Computed values

reaction Si₂Cl₆* → SiCl₂SiCl₃* + Cl* on Si-terminated NbSi₂(101̄2) precovered with 3.9 CH₃O per nm², 1.53 nm² surface supercell by harmonic transition-state theory on rev-vdW-DF2 (remark: this method missed its lab check on clean surfaces' barriers; the layer rearranges into a higher form than its reference, and a lower one may exist; any barrier to entering the layer is left out; may be too fast, as any rise to the separated fragments isn't counted) -> log10 of the reactive sticking probability at 300 °C, assuming no blocking by the layer -3.4
elementary step SiH₂Cl₂* → SiH₂Cl* + Cl* on the Si termination of TaSi₂(101̄2) at 17.7 nm⁻² Ta precoverage, 1.53 nm² surface supercell by harmonic transition-state theory on optB88-vdW//rev-vdW-DF2 (remark: the same calculation in rev-vdW-DF2 missed its lab check on clean surfaces' barriers; the layer has a lower arrangement that the search missed; the surface itself rearranges; further bonds break past the saddle) -> log10 γ at 300 °C, γ = reaction probability per gas-surface collision 0.0